We ran transition-state theory on rev-vdW-DF2//r2SCAN+rVV10 on methanesulfonic acid adsorbed on a-Si3N4 with 4.3 NH2/nm² and 4.3 NH/nm² (1.16 nm² supercell) (remark: not checked against measurements; one patch of a glass that a learned potential made; the slab has a lower form) and found that its Arrhenius desorption activation energy of the intact molecule at 250 °C is 0.95 eV, its log10 of the rate constant for non-dissociative desorption in s⁻¹ at 150 °C is 6.1, its log10 of the rate constant for non-dissociative desorption in s⁻¹ at 250 °C is 8.3, its log10 of the rate constant for non-dissociative desorption in s⁻¹ at 350 °C is 9.8 and its log10 of the rate constant for non-dissociative desorption in s⁻¹ at 450 °C is 10.8. When MoO2Cl2 adsorbed on a full inhibitor layer of trimethoxy(phenyl)silane (bound by SiPh(OMe)3 → SiC9H13O3* + ½ H2; 1.3 per nm²), less one molecule per cell, on bare Mo(110) (1.54 nm² cell) is calculated with transition-state theory on rev-vdW-DF2//r2SCAN+rVV10 (remark: not checked against measurements; with estimated vibrations), the Arrhenius desorption activation energy of the intact molecule at 400 °C is 4.83 eV, the log10 of the rate constant for non-dissociative desorption in s⁻¹ at 250 °C is -28.4, the log10 of the rate constant for non-dissociative desorption in s⁻¹ at 400 °C is -18.0 and the log10 of the rate constant for non-dissociative desorption in s⁻¹ at 550 °C is -11.4. We ran transition-state theory on r2SCAN+rVV10 on Mo(C6H6)2 adsorbed on a full inhibitor layer of aniline (bound by aniline + OH* → C6H6N* + H2O; 4.5 per nm²), less one molecule per cell, on a-Al2O3 with an OH site density of 7.2 sites/nm² (1.11 nm² supercell) (remark: not checked against measurements; a structure isn't fully relaxed; one patch of a glass that a learned potential made; the slab has a lower form; with estimated vibrations) and found that its Arrhenius desorption activation energy of the intact molecule at 250 °C is 0.56 eV, its log10(A_des / s⁻¹) for molecular desorption at 250 °C is 16.4, its log10 of the rate constant for non-dissociative desorption in s⁻¹ at 150 °C is 9.7, its log10 of the rate constant for non-dissociative desorption in s⁻¹ at 250 °C is 11.0 and its log10 of the rate constant for non-dissociative desorption in s⁻¹ at 350 °C is 11.9. We ran transition-state theory on rev-vdW-DF2//r2SCAN+rVV10 on TiI4 adsorbed on clean TiN (100) facet (1.16 nm² supercell) (remark: not checked against measurements) and found that its Arrhenius desorption activation energy of the intact molecule at 250 °C is 3.73 eV, its log10 of the rate constant for non-dissociative desorption in s⁻¹ at 150 °C is -26.1, its log10 of the rate constant for non-dissociative desorption in s⁻¹ at 250 °C is -17.6, its log10 of the rate constant for non-dissociative desorption in s⁻¹ at 350 °C is -11.8 and its log10 of the rate constant for non-dissociative desorption in s⁻¹ at 450 °C is -7.7. When RuO4 adsorbed on Cu (111), bare (0.88 nm² supercell) is calculated with transition-state theory on rev-vdW-DF2//r2SCAN+rVV10 (remark: this method missed its lab check on desorption), the Arrhenius desorption activation energy of the intact molecule at 250 °C is 2.51 eV, the log10 of the rate constant for non-dissociative desorption in s⁻¹ at 150 °C is -13.1, the log10 of the rate constant for non-dissociative desorption in s⁻¹ at 250 °C is -7.3, the log10 of the rate constant for non-dissociative desorption in s⁻¹ at 350 °C is -3.5 and the log10 of the rate constant for non-dissociative desorption in s⁻¹ at 450 °C is -0.7. When MoCl5 adsorbed on a full inhibitor layer of benzotriazole (bound by benzotriazole → C6H5N3*; 2.0 per nm²) on W (110), bare (1.48 nm² supercell) is calculated with transition-state theory on rev-vdW-DF2//r2SCAN+rVV10 (remark: not checked against measurements; with estimated vibrations), the Arrhenius desorption activation energy of the intact molecule at 400 °C is 1.69 eV, the log10 of the rate constant for non-dissociative desorption in s⁻¹ at 250 °C is 2.4, the log10 of the rate constant for non-dissociative desorption in s⁻¹ at 400 °C is 6.0 and the log10 of the rate constant for non-dissociative desorption in s⁻¹ at 550 °C is 8.3. We ran transition-state theory on r2SCAN+rVV10 on bis(ethylcyclopentadienyl)ruthenium adsorbed on a full inhibitor layer of dichlorodimethylsilane (bound by SiMe2Cl2 + H* → SiC2H6Cl* + HCl; 2.8 per nm²), less one molecule per cell, on a-SiO2 with an OH site density of 4.1 sites/nm² (1.45 nm² supercell) (remark: not checked against measurements; one patch of a glass that a learned potential made; the slab has a lower form; with estimated vibrations) and found that its Arrhenius desorption activation energy of the intact molecule at 250 °C is 0.73 eV, its log10(A_des / s⁻¹) for molecular desorption at 250 °C is 18.2, its log10 of the rate constant for non-dissociative desorption in s⁻¹ at 150 °C is 9.5, its log10 of the rate constant for non-dissociative desorption in s⁻¹ at 250 °C is 11.2 and its log10 of the rate constant for non-dissociative desorption in s⁻¹ at 350 °C is 12.3. When tricarbonyl(1,3-cyclohexadiene)ruthenium adsorbed on Cu native-oxide surrogate, Cu2O(100) with 5.6 bridging OH per square nanometer (1.43 nm² supercell) is calculated with transition-state theory on HSE06-D3(BJ)//r2SCAN+rVV10 (remark: not checked against measurements), the Arrhenius desorption activation energy of the intact molecule at 250 °C is 0.76 eV, the log10 of the rate constant for non-dissociative desorption in s⁻¹ at 150 °C is 8.6, the log10 of the rate constant for non-dissociative desorption in s⁻¹ at 250 °C is 10.3, the log10 of the rate constant for non-dissociative desorption in s⁻¹ at 350 °C is 11.5 and the log10 of the rate constant for non-dissociative desorption in s⁻¹ at 450 °C is 12.3. When butanethiol adsorbed on amorphous HfO2 slab terminated by 6.7 F per nm² (1.19 nm² supercell) is calculated with transition-state theory on rev-vdW-DF2//r2SCAN+rVV10 (remark: not checked against measurements; includes a rearrangement of the surface; one patch of a glass that a learned potential made; the slab has a lower form), the Arrhenius desorption activation energy of the intact molecule at 250 °C is 1.05 eV, the log10 of the rate constant for non-dissociative desorption in s⁻¹ at 150 °C is 5.4, the log10 of the rate constant for non-dissociative desorption in s⁻¹ at 250 °C is 7.9, the log10 of the rate constant for non-dissociative desorption in s⁻¹ at 350 °C is 9.5 and the log10 of the rate constant for non-dissociative desorption in s⁻¹ at 450 °C is 10.6. When methoxo(methyl)bis(methylcyclopentadienyl)hafnium adsorbed on a full inhibitor layer of butanal (bound by butanal → C4H7O* + ½ H2; 3.8 per nm²), less one molecule per cell, on Ru (0001), bare (1.57 nm² supercell) is calculated with transition-state theory on r2SCAN+rVV10 (remark: not checked against measurements; with estimated vibrations), the Arrhenius desorption activation energy of the intact molecule at 250 °C is 1.08 eV, the log10(A_des / s⁻¹) for molecular desorption at 250 °C is 18.8, the log10 of the rate constant for non-dissociative desorption in s⁻¹ at 150 °C is 5.9, the log10 of the rate constant for non-dissociative desorption in s⁻¹ at 250 °C is 8.4 and the log10 of the rate constant for non-dissociative desorption in s⁻¹ at 350 °C is 10.0. When 3-hexyne adsorbed on amorphous TiO2 with 4.1 OH per nm² (1.46 nm² cell) is calculated with transition-state theory on optB88-vdW//r2SCAN+rVV10 (remark: not checked against measurements; one patch of a glass that a learned potential made), the Arrhenius desorption activation energy of the intact molecule at 250 °C is 0.97 eV, the log10 of the rate constant for non-dissociative desorption in s⁻¹ at 150 °C is 5.4, the log10 of the rate constant for non-dissociative desorption in s⁻¹ at 250 °C is 7.6, the log10 of the rate constant for non-dissociative desorption in s⁻¹ at 350 °C is 9.1 and the log10 of the rate constant for non-dissociative desorption in s⁻¹ at 450 °C is 10.1. When MoO2Cl2 adsorbed on a full inhibitor layer of acetic acid (bound by AcOH + OH* → C2H3O2* + H2O; 3.4 per nm²), less one molecule per cell, on amorphous WO3 with 4.1 OH per nm² (a model of tungsten's native oxide) (1.46 nm² cell) is calculated with transition-state theory on optB88-vdW//r2SCAN+rVV10 (remark: not checked against measurements; one patch of a glass that a learned potential made; with estimated vibrations), the Arrhenius desorption activation energy of the intact molecule at 400 °C is 0.80 eV, the log10 of the rate constant for non-dissociative desorption in s⁻¹ at 250 °C is 9.7, the log10 of the rate constant for non-dissociative desorption in s⁻¹ at 400 °C is 11.5 and the log10 of the rate constant for non-dissociative desorption in s⁻¹ at 550 °C is 12.5.